HSE06 on r²SCAN geometries gives an O atom (neighbours Ga at 1.83 Å (which has 4 O), Ga at 1.92 Å (4 O), In at 2.06 Å (5 O); 1.38 Å from the defect) at an O vacancy (charge +2; the missing O was bonded to 1 In, 2 Ga and 1 Zn; nearest metals Ga at 2.1 Å, Ga at 2.2 Å, In at 2.5 Å, Zn at 2.8 Å and Ga at 3.7 Å) in amorphous InGaZnO4 of low density (5.53 g/cm³) (remark: such values missed their lab check; a learned potential made the glass) a nuclear quadrupole coupling constant C_Q of ¹⁷O of 4.90 MHz and a ηQ of 0.15.